{"compound": "In₃AlO₆ (213̄4) surface", "space_group": "#148", "method": "HSE06, as a correction to r2SCAN", "electron affinity by HSE06 [eV]": 3.63, "ionisation energy by HSE06 at the most stable face [eV]": 7.01}
{"compound": "InAlN₂ (100) surface", "space_group": "#33", "method": "HSE06, as a correction to r2SCAN", "electron affinity by HSE06 [eV]": 3.44, "ionisation energy by HSE06 at the most stable face [eV]": 6.25}
{"compound": "SrGeTeO₆ (0001) surface", "space_group": "#149", "method": "HSE06, as a correction to r2SCAN", "remark": "about 2.9 eV more on a face of like energy", "electron affinity by HSE06 [eV]": 0.38, "ionisation energy by HSE06 [eV]": 5.63}
{"compound": "Sc2SiO5", "space_group": "C2/c", "system": "(100) surface", "method": "HSE06, as a correction to r2SCAN", "remark": "about 0.4 eV more on a face of like energy", "electron affinity by HSE06 [eV]": 1.17, "ionisation energy by HSE06 [eV]": 7.67}
{"compound": "Sn₂OI₂ (111) surface", "space_group": "#12", "method": "HSE06, as a correction to r2SCAN", "electron affinity by HSE06 [eV]": 3.44, "ionisation energy by HSE06 at the most stable face [eV]": 5.51}
{"compound": "Cu₂In₂TeS₃ (110) surface", "space_group": "#5", "method": "HSE06, as a correction to r2SCAN", "remark": "from the mean of two faces 0.5 eV apart", "electron affinity by HSE06 [eV]": 4.50, "ionisation energy by HSE06 at the most stable face [eV]": 5.66}
{"compound": "SrGe₄O₉ (101̄0) surface", "space_group": "#150", "method": "HSE06, as a correction to r2SCAN", "remark": "a learned potential puts a cut that couldn't be used 0.25 J/m² lower", "electron affinity by HSE06 [eV]": 3.95, "ionisation energy by HSE06 at the most stable face [eV]": 9.17}
{"compound": "calcium pyroantimonate (110) surface", "space_group": "#74", "method": "HSE06, as a correction to r2SCAN", "electron affinity by HSE06 [eV]": 4.13, "ionisation energy by HSE06 [eV]": 7.98}
{"compound": "Sr₃Er₂O₅Cl₂ (001) surface", "space_group": "#139", "method": "HSE06, with the vacuum from r2SCAN", "remark": "4f levels left out", "electron affinity by HSE06 [eV]": 2.04, "ionisation energy by HSE06 at the most stable face [eV]": 6.90}
{"compound": "scandium orthoniobate (010) surface", "space_group": "#15", "method": "HSE06, as a correction to r2SCAN", "electron affinity by HSE06 [eV]": 4.08, "ionisation energy by HSE06 [eV]": 8.99}
{"compound": "strontium monofluorophosphate (001) surface", "space_group": "#14", "method": "HSE06, as a correction to r2SCAN", "remark": "about 0.5 eV less on a face of like energy", "electron affinity by HSE06 [eV]": 1.03, "ionisation energy by HSE06 [eV]": 8.35}
{"compound": "Dy₃BiO₃ (312̄) surface", "space_group": "#12", "method": "HSE06, as a correction to r2SCAN", "remark": "4f levels left out", "electron affinity by HSE06 [eV]": 2.70, "ionisation energy by HSE06 at the most stable face [eV]": 3.38}
{"compound": "anti-K2NiF4-type Ca₄Sb₂O (001) surface", "method": "HSE06, as a correction to r2SCAN", "electron affinity by HSE06 [eV]": 2.59, "ionisation energy by HSE06 at the most stable face [eV]": 4.15}
{"compound": "ZrSnO₃ (010) surface", "space_group": "#55", "method": "HSE06, as a correction to r2SCAN", "electron affinity by HSE06 [eV]": 1.94, "ionisation energy by HSE06 [eV]": 5.15}
{"compound": "SrNi₂(AsO₄)₂ (0001) surface", "space_group": "#148", "method": "HSE06, as a correction to r2SCAN+U", "electron affinity by HSE06 [eV]": 1.73, "ionisation energy by HSE06 [eV]": 6.55}
{"compound": "Hf₃GeO₈ (001) surface", "space_group": "#121", "method": "HSE06, as a correction to r2SCAN", "electron affinity by HSE06 [eV]": 2.45, "ionisation energy by HSE06 [eV]": 8.83}